Formula & System & Method & Remark & Si 2p3/2 BE (vs. E$_F$, one-point calibration to experiment) [eV] & Binding energy offset of the silicon 2p3/2 photoemission peak from the substrate's own peak [eV] \\
\hline
bare NiSi(010), in the setting Pnma, whose b is the shortest axis & surface Si atom (bonded to 4 Ni, and to O of the adsorbate; level with the adsorbate-free surface's top heavy atom) beside reacted N2O (split into N2 (on Ni) and O (on Si)), coverage 0.89 per nm² & PBEsol ΔSCF on r2SCAN+rVV10 geometries & its lab check passed, but had no case like this; the thin slab distorts; the surface is metastable, as it has a lower form; other products may be lower & 100.10 & 0.34 \\